DFT results

Calculations on Pd6BH3 [P31m] with DFT-r2SCAN yield a theoretical density of 9.90 g/cm^3, a formation energy with respect to competing phases of 28 meV per atom, an E_coh per atom of 3.92 eV per atom and an electronic density of states at the Fermi level N(E_F) of 0.25 per eV per atom.
Calculations on Li3Se4 [C2/m] with r2SCAN+D4 yield a theoretical density of 3.63 g/cm^3 and a formation energy with respect to competing phases of 84 meV per atom.
Calculations on ZrMoTeSeS2 [P-3m1] with rev-vdW-DF2 yield a theoretical density of 5.60 g/cm^3, a formation energy with respect to competing phases of 46 meV per atom and an electronic density of states at the Fermi level N(E_F) of 0.10 per eV per atom.
With DFT-r2SCAN, we obtain for CrCoB3 [Cmcm] a theoretical density of 6.20 g/cm^3, a formation energy with respect to competing phases of 6 meV per atom, an E_coh per atom of 5.65 eV per atom and an electronic density of states at the Fermi level N(E_F) of 0.35 per eV per atom.
Calculations on Tb3Ge2ReO12 [C2/c] with DFT-r2SCAN yield a theoretical density of 7.68 g/cm^3 and a formation energy with respect to competing phases of -42 meV per atom.
Calculations on Pt6AsS11 [P2/m] with DFT-r2SCAN yield a theoretical density of 7.29 g/cm^3, a formation energy with respect to competing phases of 20 meV per atom and an E_coh per atom of 4.30 eV per atom.
Calculations on BaAl2O4 [P6322] with r2SCAN+rVV10 yield a theoretical density of 4.11 g/cm^3, a formation energy with respect to competing phases of -13 meV per atom and an E_coh per atom of 6.38 eV per atom. In the lab, BaAl2O4 (P63) shows a density of 3.99 g/cm³.
With DFT-r2SCAN, we obtain for ZnMnO3 [R3c] a theoretical density of 5.93 g/cm^3, a formation energy with respect to competing phases of 82 meV per atom and an E_coh per atom of 4.46 eV per atom.
Calculations on Hf3Ti [P-6m2] with DFT-r2SCAN yield a theoretical density of 11.44 g/cm^3, a formation energy with respect to competing phases of 46 meV per atom, an E_coh per atom of 5.90 eV per atom and an electronic density of states at the Fermi level N(E_F) of 0.68 per eV per atom.
Calculations on Ag2BeSiO4 [C222_1] with DFT-r2SCAN yield a theoretical density of 5.81 g/cm^3, a formation energy with respect to competing phases of 24 meV per atom and an E_coh per atom of 5.12 eV per atom.
With r2SCAN+rVV10, we obtain for alpha-KrF2 [I4/mmm] a theoretical density of 3.84 g/cm^3, a formation energy with respect to competing phases of -49 meV per atom and an E_coh per atom of 0.75 eV per atom. Experiment gives KrF2 (solid) a density of 3.24 g/cm³.
With r2SCAN+U+rVV10, we obtain for FeSb2O(CO2)F11 [P1] a theoretical density of 3.76 g/cm^3 and a formation energy with respect to competing phases of 25 meV per atom.
With DFT-r2SCAN, we obtain for Bi2O3 [Pa-3] a theoretical density of 8.50 g/cm^3, a formation energy with respect to competing phases of 28 meV per atom and an E_coh per atom of 3.87 eV per atom. Measurements on Bi2O3 (P21/c) find a cohesive energy of 1735.6 kJ/mol (298 K, standard enthalpy of atomisation). Measurements on Bi2O3 (α (bismite), P21/c) find a density of 9.371 g/cm³ (X-ray).
With r2SCAN+rVV10, we obtain for AgInAlOF5 [Imma] a theoretical density of 4.55 g/cm^3, a formation energy with respect to competing phases of 60 meV per atom and an E_coh per atom of 4.61 eV per atom.
Calculations on Mn3VS4 [Pm-3m] with r2SCAN+rVV10 yield a theoretical density of 4.27 g/cm^3, a formation energy with respect to competing phases of 40 meV per atom and an E_coh per atom of 4.57 eV per atom.
With optB86b-vdW, we obtain for PbS [P4/nnc] a theoretical density of 7.41 g/cm^3. Experimentally, PbS (cubic, Fm-3m) has a density of 7500 kg/m³, or 7.5 g/cm³ (299 K).
Calculations on Co25Ni4 [I-43m] with DFT-r2SCAN yield a theoretical density of 9.01 g/cm^3, a formation energy with respect to competing phases of 72 meV per atom, an E_coh per atom of 4.66 eV per atom and an electronic density of states at the Fermi level N(E_F) of 0.96 per eV per atom.
With DFT-r2SCAN, we obtain for AlB2 [P6/mmm] a theoretical density of 3.18 g/cm^3, a formation energy with respect to competing phases of 18 meV per atom, an E_coh per atom of 5.37 eV per atom and an electronic density of states at the Fermi level N(E_F) of 0.12 per eV per atom. Measurements on it find a density of 3.19 g/cm³ (298 K).
With DFT-r2SCAN, we obtain for PrScO3 [Pnma] a theoretical density of 5.92 g/cm^3 and a formation energy with respect to competing phases of -59 meV per atom. In experiments on it, the density is 5.965 g/cm³ (perovskite, from unit-cell volume).
With DFT-r2SCAN, we obtain for In3GaPa12N24 [Cm] a theoretical density of 10.18 g/cm^3, a formation energy with respect to competing phases of 56 meV per atom and an E_coh per atom of 6.57 eV per atom.
Calculations on CdAl2Te4 [Pmm2] with r2SCAN+rVV10 yield a theoretical density of 4.95 g/cm^3, a formation energy with respect to competing phases of 59 meV per atom and an E_coh per atom of 3.19 eV per atom. Measurements on CdAl2Te4 (defect chalcopyrite, I-4) find a density of 5.1 g/cm³ (structure uncertain).
Calculations on Li6GeSbS2 [I4/mmm] with vdW-DF3-opt2 yield a theoretical density of 2.95 g/cm^3, a formation energy with respect to competing phases of 115 meV per atom and an electronic density of states at the Fermi level N(E_F) of 0.16 per eV per atom.
With DFT-r2SCAN, we obtain for 211 MAX phase Hf2AlC a theoretical density of 9.94 g/cm^3, a formation energy with respect to competing phases of 24 meV per atom, an E_coh per atom of 6.80 eV per atom and an electronic density of states at the Fermi level N(E_F) of 0.27 per eV per atom. When it is measured, the density is 9.94 g/cm³ (theoretical density from lattice parameters).
Calculations on half-Heusler LaPdBi with DFT-r2SCAN yield a theoretical density of 9.09 g/cm^3, a formation energy with respect to competing phases of -95 meV per atom and an E_coh per atom of 4.54 eV per atom.
With DFT-r2SCAN, we obtain for CaAs2O6 [P-31m] a theoretical density of 4.59 g/cm^3, a formation energy with respect to competing phases of -73 meV per atom and an E_coh per atom of 4.70 eV per atom.
With DFT-r2SCAN, we obtain for In9O8 [Fm-3m] a theoretical density of 6.51 g/cm^3, a formation energy with respect to competing phases of 151 meV per atom, an E_coh per atom of 3.90 eV per atom and an electronic density of states at the Fermi level N(E_F) of 0.49 per eV per atom.
With r2SCAN+rVV10, we obtain for ordered Mg0.5Cd0.5P2 [F222] a theoretical density of 3.33 g/cm^3, a formation energy with respect to competing phases of 40 meV per atom and an E_coh per atom of 3.20 eV per atom.
Calculations on TaNb6Al [I4/mmm] with DFT-r2SCAN yield a theoretical density of 8.94 g/cm^3, a formation energy with respect to competing phases of 41 meV per atom, an E_coh per atom of 6.33 eV per atom and an electronic density of states at the Fermi level N(E_F) of 1.07 per eV per atom.
With r2SCAN+rVV10, we obtain for Mg(C2H3O2)2·2H2O [C2/c] a theoretical density of 1.63 g/cm^3 and an E_coh per atom of 4.48 eV per atom.
Calculations on Nb2RuB2 [P4/mnc] with DFT-r2SCAN yield a theoretical density of 8.64 g/cm^3, a formation energy with respect to competing phases of 32 meV per atom, an E_coh per atom of 6.98 eV per atom and an electronic density of states at the Fermi level N(E_F) of 0.54 per eV per atom.
Calculations on LiSn [Cmcm] with rev-vdW-DF2 yield a theoretical density of 4.77 g/cm^3 and an electronic density of states at the Fermi level N(E_F) of 0.231 per eV per atom.
Calculations on LuScPdB3C3Bi [R3] with DFT-r2SCAN yield a theoretical density of 6.90 g/cm^3, a formation energy with respect to competing phases of 110 meV per atom and an E_coh per atom of 6.08 eV per atom.